tetragonal HfZr3O8 (I-42m); r2SCAN (remark: doubtful); directionally averaged hole effective mass (harmonic mean): 1.299 m_0